DFT results

## tetragonal PtS (P42/m, tetragonal), interstitial H atom (H_i)
a hydrogen-like model (on r2SCAN's band mass) results
remark: a hydrogen-like estimate
defect's donor level, below the conduction-band bottom: 0.04 eV
defect's deepest level, from the nearer band edge: 0.04 eV